{"compound": "trigonal ZrGeCSi", "space_group": "P3m1, trigonal", "method": "PET-OMAD-S (machine-learned potential)", "remark": "without LO-TO splitting", "highest Γ-point phonon frequency [1/cm]": 632}
{"compound": "CaPbHf2O6", "space_group": "Pmm2", "method": "MACE-MPA-0 (machine-learned potential)", "remark": "without LO-TO splitting", "highest Γ-point phonon frequency [1/cm]": 755}